DFT results

K₂Pt₃Ge₃ (Cmcm, no. 63) / r2SCAN / D_calc: 7.67 g/cm3 / cohesion energy: 4.24 eV atom⁻¹ / DOS at EF: 0.338 per eV per atom
MgFeO₂ (P2₁/c, no. 14) / r2SCAN+U / bulk modulus B: 169 GPa
WMo2GaSi5 (C2) / r2SCAN / G: 164 GPa / elastic modulus: 392 GPa
Cu₂Th₃S₇ (P2₁/c, no. 14) / r2SCAN / average volume per atom: 24.1 Å³ per atom